Calculations on SnMnSe$_{3}$ (P2$_{1}$/m, monoclinic) with r²SCAN+rVV10 yield a N(E$_{F}$) of 0.35 per eV per atom. With r²SCAN, we obtain for Al$_{2}$PdIr (Fm$\bar{3}$m, cubic) a N(E$_{F}$) of 0.40 per eV per atom. With r²SCAN, we obtain for GaPdTa (I4mm, tetragonal) a N(E$_{F}$) of 0.37 per eV per atom. With r²SCAN, we obtain for CoCrB$_{3}$ (Cmcm, orthorhombic) a N(E$_{F}$) of 0.36 per eV per atom. Calculations on Ta$_{3}$S$_{4}$ (P6$_{3}$/m, hexagonal) with r²SCAN yield a N(E$_{F}$) of 0.44 per eV per atom. Calculations on In$_{3}$Ru$_{2}$La$_{3}$ (C2/m, monoclinic) with r²SCAN yield a N(E$_{F}$) of 0.50 per eV per atom. With r²SCAN, we obtain for Co$_{3}$Mn$_{2}$Ge (Cmmm, orthorhombic) a N(E$_{F}$) of 0.52 per eV per atom. Calculations on ZnLa$_{2}$Si (Imm2, orthorhombic) with r²SCAN yield a N(E$_{F}$) of 0.49 per eV per atom. Calculations on NiCu$_{2}$Se$_{2}$ (Ibam, orthorhombic) with r²SCAN yield a N(E$_{F}$) of 0.69 per eV per atom. Calculations on Ga$_{2}$ZnRu$_{4}$Fe (P4/mmm, tetragonal) with r²SCAN yield a N(E$_{F}$) of 0.88 per eV per atom. Calculations on MnCrHf (Imma, orthorhombic) with r²SCAN yield a N(E$_{F}$) of 0.81 per eV per atom. Calculations on Ti4SnC2S (P-6m2) with r²SCAN yield a N(E$_{F}$) of 0.45 per eV per atom. Calculations on Ga$_{3}$NiZr$_{4}$ (Pmm2, orthorhombic) with r²SCAN yield a N(E$_{F}$) of 0.76 per eV per atom. With r²SCAN, we obtain for SnAu$_{5}$ (Cmmm, orthorhombic) a N(E$_{F}$) of 0.29 per eV per atom. Calculations on Mn2Pd3Sb (P-3m1) with r²SCAN yield a N(E$_{F}$) of 0.37 per eV per atom. Calculations on Ca$_{4}$AsP$_{2}$ (I$\bar{4}$2d, tetragonal) with r²SCAN yield a N(E$_{F}$) of 0.77 per eV per atom.